Simulation summary

When SrTe (strontium monotelluride) (No. 194) (pressurized to 1.5 GPa) is calculated with r²SCAN, the wavenumber of the lowest-lying optical phonon at the Brillouin zone centre (negative if imaginary) is 85.19 cm^-1.
We ran r²SCAN+D3(BJ) on SnHf2S4TeSe (No. 8) ([100]–[010] shear strain: +2.25%) and found that its mean nearest-neighbour (NN) spacing is 2.570 Å, its shortest Te–neighbor distance in the first coordination shell is 2.887 Å and its distance from Te to its farthest first-shell neighbor is 2.985 Å.